Crystal	Symmetry	System	Functional	Average effective mass of holes in HSE06 neglecting spin–orbit interaction [m₀]
Ag₂BeSiSe₄	I-4	carriers: holes	HSE06 without spin-orbit coupling, averaged at 300 K, over all directions	0.90